DFT results

## loss of one I atom from adsorbed MoO2I2 to the Mo(321) surface, leaving MoO2I* and I*, at a boron precoverage of 16.2 atoms per nm², 1.11 nm² cell
optB88-vdW//rev-vdW-DF2 results
remark: the same calculation in rev-vdW-DF2 missed its lab check on clean surfaces' barriers; the search may have missed a lower arrangement of the layer; no saddle was found on the path
energy of the proposed path's top relative to the gas-phase reactant: -3.60 eV
energy of the proposed path's top less that on the clean surface, both relative to the gas: 3.10 eV

## decomposition of surface-bound O3 to surface-bound O2 and O on Ir(111) already carrying 5.8 O adatoms per nm², 1.03 nm² cell
optB88-vdW//rev-vdW-DF2 results
remark: the same calculation in rev-vdW-DF2 missed its lab check on clean surfaces' barriers; any barrier to entering the layer is left out; no saddle was found on the path
energy of the proposed path's top relative to the gas-phase reactant: -2.53 eV

## the reaction Al(CH3)3* → Al(CH3)2* + CH3* on Al/Co-terminated CoAl(110) precovered with 17.6 Co per nm², 0.91 nm² cell
rev-vdW-DF2 results
remark: this method missed its lab check on clean surfaces' barriers; no saddle, as the path falls straight to the products; a reactant or product has no intact minimum; DFT didn't follow the whole path; further bonds break past the saddle
energy of the proposed path's top relative to the gas-phase reactant: -1.06 eV